Computed values

adsorbed P2 on Al-terminated RuAl(100)
functional: optB88-vdW//rev-vdW-DF2
remark: the same calculation in rev-vdW-DF2 missed its lab check
formation energy (reference species: PH₃(g), H₂(g)): -1.51 eV

a-In₂O₃:F_i, site where it relaxes to a fluoride ion in charge state -1, F coordinated to two In atoms at 2.11 and 2.28 Å, E_F at the CBM, relative to ½F₂
functional: DD-PBE0
remark: a learned potential made the glass; not checked against measurements; one site in one model
formation energy at charge -1: -2.56 eV

CH₃NC adsorbate on γ-phase TiAl(110) with Al termination
functional: RPBE//rev-vdW-DF2
remark: the same calculation in rev-vdW-DF2 missed its lab check
formation energy referenced to gas-phase CH₄, NH₃ and H₂: 2.95 eV

Ni(CH3N(CH2)CH2CH(CH3)O) adsorbed on Ni(111)
functional: optB88-vdW//rev-vdW-DF2
remark: the same calculation in rev-vdW-DF2 missed its lab check
formation energy E_f with respect to solid nickel and gaseous CH₄, NH₃, H₂O and H₂: 4.32 eV

adsorbed Ru(CH₃C(CH)C(CH₂)CH₃)(CO)₃ on the (101̄5) surface of ruthenium
functional: RPBE//rev-vdW-DF2
remark: the same calculation in rev-vdW-DF2 missed its lab check
formation energy referenced to solid Ru and gas-phase CH₄, H₂O and H₂: 9.95 eV

CH₃CHCH₃ on W(110)
functional: optB88-vdW//rev-vdW-DF2
remark: the same calculation in rev-vdW-DF2 missed its lab check
formation energy (reference species: CH₄(g), H₂(g)): 1.27 eV

cyclo-CCCHCHCHCH adsorbed on Mo(111)
functional: optB88-vdW//rev-vdW-DF2
remark: the same calculation in rev-vdW-DF2 missed its lab check
formation energy (reference species: CH₄(g), H₂(g)): 5.15 eV

interstitial chlorine in amorphous indium zinc oxide (In:Zn = 1:3), E_F = E_CBM, with respect to ½Cl₂, site geometry at charge -1: chloride ion, d(Cl–Zn) = 2.23 and 2.63 Å
functional: HSE06 (relaxed in HSE06)
remark: a learned potential made the glass; not checked against measurements; one site in one model
formation energy at charge -1: -0.21 eV